compound, space group, functional, result
Na4PtPdC4, P-3m1, DFT-PBEsol, atomic volume 18 A^3/atom
Al3PAs2, Imm2, HSE06@PBE, computed smallest direct gap 2.265 eV